Formula & Space group & Case & Functional & Remark & Result \\
\hline
hexagonal gallium(II) sulfide & - & p-type carriers & HSE06 with spin–orbit coupling & - & S (300 K, doping 1e+21 cm⁻³) 30 μV K⁻¹ \\
covellite CuS & P63/mmc & electrons & HSE06 with spin–orbit coupling & - & S (300 K, doping 1e+21 cm⁻³) 7 μV K⁻¹ \\
Bi$_{4}$Te$_{3}$S$_{3}$ & R3m, rhombohedral & n-type conduction & HSE06 with spin–orbit coupling & - & S (300 K, doping 1e+18 cm⁻³) -24 μV K⁻¹ \\
Pb$_{5}$Zr$_{4}$TiO$_{15}$ (PZT 80/20) & Cm, monoclinic & n-type conduction & HSE06 with spin–orbit coupling & - & S (300 K, doping 1e+18 cm⁻³) -487 μV K⁻¹; S (300 K, doping 1e+19 cm⁻³) -292 μV K⁻¹; S (300 K, doping 1e+20 cm⁻³) -118 μV K⁻¹; S (300 K, doping 1e+21 cm⁻³) -31 μV K⁻¹ \\
Ca$_{4}$CN$_{4}$ & Pnma, orthorhombic & n-type conduction & HSE06 with spin–orbit coupling & - & S (300 K, doping 1e+21 cm⁻³) -14 μV K⁻¹ \\
La(H$_{2}$PO$_{2}$)$_{3}$ (lanthanum(III) hypophosphite) & P$\bar{1}$, triclinic & n-type conduction & HSE06 with spin–orbit coupling & - & S (300 K, doping 1e+18 cm⁻³) -685 μV K⁻¹; S (300 K, doping 1e+19 cm⁻³) -487 μV K⁻¹; S (300 K, doping 1e+20 cm⁻³) -294 μV K⁻¹; S (300 K, doping 1e+21 cm⁻³) -111 μV K⁻¹ \\
antiperovskite TlSm$_{3}$C & - & p-type carriers & HSE & - & S (300 K, doping 1e+18 cm⁻³) -5 μV K⁻¹; S (300 K, doping 1e+19 cm⁻³) 3 μV K⁻¹; S (300 K, doping 1e+20 cm⁻³) 74 μV K⁻¹; S (300 K, doping 1e+21 cm⁻³) 59 μV K⁻¹ \\
C9H9Br2CuN2 & C2/m & holes & r2SCAN with spin–orbit coupling & The undoped crystal's own electrons and holes change the coefficient by 10 μV/K or more up to 10¹⁹ per cm³ at 300 K, up to 10²¹ at 600 K and up to 10²¹ at 900 K, and the second set's often at heavier doping and lower temperature too. Those values, of which some even have their sign reversed, hang on the gap, and on giving electrons and holes the same relaxation time. r2SCAN usually makes a gap too narrow. HSE06 gives these bands a gap of 1.20 eV; The holes are so heavy that they may hop rather than move in bands, which the calculation assumes & S (300 K, doping 1e+18 cm⁻³) -220 μV K⁻¹ \\
corundum-type Ta$_{2}$Mg$_{4}$O$_{9}$ & - & n-type conduction & HSE06 with spin–orbit coupling & - & S (300 K, doping 1e+21 cm⁻³) -47 μV K⁻¹ \\
Ba2TiSe3S & Immm & holes & r2SCAN with spin–orbit coupling & The undoped crystal's own electrons and holes change the coefficient by 10 μV/K or more up to 10²⁰ per cm³ at 300 K, up to 10²⁰ at 600 K and up to 10²¹ at 900 K, and the second set's often at heavier doping and lower temperature too. Those values, of which some even have their sign reversed, hang on the gap, and on giving electrons and holes the same relaxation time. r2SCAN usually makes a gap too narrow. HSE06 gives these bands a gap of 0.36 eV & S (300 K, doping 1e+19 cm⁻³) -16 μV K⁻¹ \\
α-lead(IV) oxide & - & p-type carriers & HSE06 with spin–orbit coupling & - & S (300 K, doping 1e+18 cm⁻³) 502 μV K⁻¹; S (300 K, doping 1e+19 cm⁻³) 425 μV K⁻¹; S (300 K, doping 1e+20 cm⁻³) 238 μV K⁻¹; S (300 K, doping 1e+21 cm⁻³) 96 μV K⁻¹ \\
Bi$_{2}$Ge$_{3}$Se$_{6}$ & R3m, rhombohedral & n-type conduction & HSE06 with spin–orbit coupling & - & S (300 K, doping 1e+19 cm⁻³) -3 μV K⁻¹; S (300 K, doping 1e+21 cm⁻³) -7 μV K⁻¹ \\
La$_{2}$Li$_{2}$Si$_{3}$ & Cmcm, orthorhombic & n-type conduction & r2SCAN with spin–orbit coupling & The undoped crystal's own electrons and holes change the coefficient by 10 μV/K or more up to 10²⁰ per cm³ at 300 K, up to 10²¹ at 600 K and up to 10²¹ at 900 K, and the second set's often at heavier doping and lower temperature too. Those values hang on the overlap, and on giving electrons and holes the same relaxation time. r2SCAN can close a real gap & S (300 K, doping 1e+18 cm⁻³) -14 μV K⁻¹; S (300 K, doping 1e+19 cm⁻³) -14 μV K⁻¹ \\
CuInS$_{2}$ (copper indium sulfide) & R3m, rhombohedral & n-type conduction & HSE06 with spin–orbit coupling & - & S (300 K, doping 1e+18 cm⁻³) -58 μV K⁻¹ \\
Mg$_{2}$SnO$_{4}$ (magnesium orthostannate) & Pbam, orthorhombic & p-type carriers & r2SCAN with spin–orbit coupling & - & S (300 K, doping 1e+19 cm⁻³) 444 μV K⁻¹; S (300 K, doping 1e+20 cm⁻³) 259 μV K⁻¹ \\
HgGeSe & C2/m, monoclinic & p-type carriers & r2SCAN with spin–orbit coupling & The undoped crystal's own electrons and holes change the coefficient by 10 μV/K or more up to 10²⁰ per cm³ at 300 K, up to 10²⁰ at 600 K and up to 10²⁰ at 900 K, and the second set's often at heavier doping and lower temperature too. Those values, of which some even have their sign reversed, hang on the overlap, and on giving electrons and holes the same relaxation time. r2SCAN can close a real gap. HSE06 gives these bands no gap & S (300 K, doping 1e+21 cm⁻³) 8 μV K⁻¹ \\